Be (P63/mmc) (applied [0001]–[11-20] shear of +5.4%) was studied in r2SCAN meta-GGA, where its mean nearest-neighbour (NN) spacing equals 2.162 Å, its minimum distance from Be to its nearest neighbors equals 2.162 Å and its distance from Be to its farthest first-shell neighbor equals 2.267 Å.
Within r2SCAN meta-GGA, Cr2Se3 (R-3c) is found to have a lowest Γ-point phonon frequency excluding acoustic modes (imaginary reported as negative) of 115.2 cm^-1.
SiHF3 (Cmc21) (at 1.5 GPa) was studied in HSE06+D3, where its distance from H to its farthest first-shell neighbor equals 1.447 Å and its relative volume variation equals -16.70 %.
ordered La3As1.5P0.5 (Cm) (uniaxially strained by +1% along [100]) was studied in r2SCAN meta-GGA, where its cell parameter a equals 22.44 Å, its unit cell dimension b equals 4.303 Å, its c-axis length equals 7.445 Å, its theoretical density equals 5.350 g/cm³, its mean nearest-neighbour (NN) spacing equals 2.976 Å and its minimum distance from P to its nearest neighbors equals 2.924 Å.
Within PET-MAD-S 1.6+D3(BJ) (machine-learned potential), TaAu3SSe3 (R3m) (remark: without LO-TO splitting) is found to have a maximum zone-center phonon frequency (no LO-TO splitting) of 365 cm^-1.
NaTlS2 (R-3m) was studied in DFT (PBEsol) (remark: without LO-TO splitting), where its maximum zone-center phonon frequency (no LO-TO splitting) equals 258 cm^-1.
Within BLYP, Ni5GeAl (P4/mmm) is found to have a volume per atom of 13.1 Å3/atom.
RuSi (P21/c) was studied in optB88-vdW, where its volume per atom equals 13.5 Å3/atom.
Within r2SCAN meta-GGA, ordered RbKSe0.25S0.75 (Pm) is found to have a ΔHf of -1.27 eV/atom.
Cs4ZnSb2 (R-3m) was studied in PBEsol+SOC, where its harmonic mean of the directional hole effective masses equals 1.217 m_0, its G_Hill equals 4.63 GPa, its E_VRH equals 12.20 GPa, its elastic stiffness constant C11 equals 18.38 GPa and its elastic stiffness constant C12 equals 7.79 GPa.
Within optB86b-vdW, Zn6S2TeSe3 (P1) (uniaxially strained by +0.75% along [001]) is found to have a calculated energy gap of 1.26 eV.
HgPb3STe3 (Pm) was studied in r2SCAN-L, where its volume per atom equals 38.2 Å3/atom.
Within LDA (VWN), MgIrGa (I4mm) (+2% biaxial strain in the (001) plane, other dimensions held) is found to have a calculated energy gap of 0.00 eV.
In (I4/mmm) (+1% uniaxial strain along [001]) was studied in HISS, where its density of states within about 0.2 eV of the Fermi energy equals 0.356 states/eV per atom and its average band velocity magnitude at EF equals 18.31 10⁵ m/s.
Within r2SCAN meta-GGA, AlAgO2 (Pna21) ((001) biaxial strain, ε = -3.6%) is found to have a static dielectric constant of 8.5.
BiTaLi2O6 (R3) was studied in r2SCAN+rVV10, where its ΔHf equals -2.17 eV/atom.